Na2LiAsSe4 [I-4] | HSE06 | formation energy -0.80 eV/atom
Cu<sub>4</sub>Al<sub>3</sub> [R3] | PET-MAD-S 1.6 (machine-learned potential) | formation energy -0.13 eV/atom
Sc<sub>2</sub>Se [P-3m1] | r²SCAN+rVV10 | formation energy -1.14 eV/atom
In<sub>4</sub>SbSe<sub>3</sub> [I4/mmm] | PBEsol | formation energy -0.36 eV/atom
Nb2C [P-3m1] | RPA@r²SCAN | formation energy -0.58 eV/atom; vs observed: Nb2C (phase not stated): formation enthalpy -45.4 kcal/mol (298 K)
H<sub>8</sub>As<sub>2</sub>ClF [F-43m] | HSE06 | formation energy -0.18 eV/atom
Sr<sub>2</sub>Pt<sub>3</sub>AuSn<sub>4</sub> [P-4m2] | PBEsol | formation energy -0.75 eV/atom
W<sub>2</sub>NbSe<sub>4</sub>Te<sub>2</sub> [P3m1] | HSE06 (remark: doubtful: it includes the strain energy of another functional's geometry) | formation energy -0.53 eV/atom